With r2SCAN meta-GGA, we obtain for the tungsten-vacancy pair (W$_\text{Hf}$–Va$_\text{Zr}$) in ordered Hf$_{0.5}$Zr$_{0.5}$O$_2$ (Pc) (ordered phase of the alloy, minimum-energy defect configuration at each q) (remark: the supercell may bias an open shell's anisotropy; not checked against measurements) a formation energy shift per percent of tensile biaxial (001) strain, q = -4, at E$_F$ = E$_V$ of -47 meV/% and a linear coefficient of E$_f$(ε) for uniaxial stress in the [100] direction, ε > 0 in tension, charge state -4, ε$_F$ at the VBM of 70 meV/%. With ωB97M-V/SMD//B3LYP-D4, we obtain for Ge–Si bond oxidation by aqueous HO$_2$⁻ in the Ge(OSiH$_3$)$_3$-SiH$_3$ cluster model of native-oxide-covered SiGe (multistep oxidation in 1 M etchant with 3 extra explicit solvent waters) (remark: this method missed its lab check; another path, with a much lower barrier, may be taken instead; ωB97M-V's barriers for Ge and SiGe are far above those from measured etch rates) a contribution of the gas-phase electronic energy to Δ‡G at T = 25 °C of 70.4 kJ mol⁻¹, an implicit-solvent correction to the activation free energy at 25 °C of -13.3 kJ mol⁻¹, a ZPE contribution to ΔG‡ at 25 °C of -5.8 kJ mol⁻¹, a thermal enthalpy part of the Gibbs energy barrier at 25 °C of 0.2 kJ mol⁻¹ and an entropy correction (-TΔS) to the Gibbs activation energy at 25 °C of 0.2 kJ mol⁻¹.